Computed values

We ran optB88-vdW on ordered Zn0.6Hg0.4Se0.4Te0.6 in Imm2, #44 (remark: doubtful: it includes the strain energy of another functional's geometry) and found that its energy of mixing from Zn5Se2Te3 and Hg5Se2Te3 in the Imm2 structure is -0.790 meV/atom.